Computed values

| Crystal | Space group | System | Functional | Remark | Result |
|---|---|---|---|---|---|
| tetragonal CuO | P4_2/mmc | - | AM05 | - | density of states N(E) averaged over approximately EF ± 0.2 eV 0.563 states/eV per atom; ⟨vF⟩ 2.939 10⁵ m/s |
| Ta2NbP3 | - | (10-10) film, about 10 Å thick ({11-20} on the underlying hexagonal axes), with Zr for the outermost Ta | r2SCAN+rVV10 | - | density of states N(E) averaged over approximately EF ± 0.2 eV 0.657 states/eV per atom |
| trigonal In2PAs (11-20) surface | P3m1 | 8.4-Å-thick slab | optB88-vdW | - | valence band maximum below the vacuum level 5.27 eV |
| monoclinic Co3Ni2 (0 0 1) surface | C2/m | 11.6-Å-thick slab | PBEsol | - | net magnetization 1.32 μB/atom |
| monoclinic Ga2Al2SiO8 | C2/m | - | MACE-MPA-0+D3(BJ) (machine-learned potential) | - | VRH shear modulus G 97.71 GPa; VRH Young's modulus 246.9 GPa; Poisson's ratio νH in the Hill approximation 0.263; isotropic aggregate VP 8.254 km s⁻¹; polycrystalline shear wave velocity 4.678 km s⁻¹; elastic-constant Debye temperature TD 718.9 K |
| rhombohedral AuSbTe2 | R3m | - | PBEsol | - | a 4.138 Å; c-axis lattice parameter 21.41 Å |
| alpha-V2O5 | - | isolated sheet, thickness 1 layer | r2SCAN+D3(BJ) | - | mean nearest-neighbour (NN) spacing 1.683 Å; geometric thickness (center to center of the outermost atoms) 4.316 Å; a 3.550 Å; lattice parameter b 11.23 Å |
| InSb-I | - | substitutional Sn on the In site, 1 of 16 replaced | MACE-MPA-0+D3(BJ) (machine-learned potential) | - | substitution energy E_sub 0.48 eV |
| tetragonal SrCuNiAs2 | I-4m2 | - | LDA | doubtful: it includes the strain energy of another functional's geometry | E_f -0.64 eV per atom |
| HfNbCN | R3m | neutral Nb-on-Hf antisite, 28-atom cell | r²SCAN | - | average displacement of first-nearest-neighbor atoms away from the defect site 0.002 Å; largest displacement of a host atom 0.031 Å |
| tetradymite-type Sb2SeTe2 | R-3m | isolated sheet, thickness 1 layer | PBE+D3 | - | EA 4.21 eV |
| orthorhombic TiGeSi (1 1 0) surface | F222 | 6.4-Å-thick slab | PBE | - | mean nearest-neighbour (NN) spacing 2.482 Å; vertical distance between the film's topmost and bottommost nuclei 6.038 Å; minimum nearest-neighbour distance 2.436 Å |